Computed values

Na2MgSc2Te5 (P3m1) by r²SCAN+rVV10 (remark: the crystal is unstable) → energy of decomposition releasing solid tellurium 1.90 eV per Te atom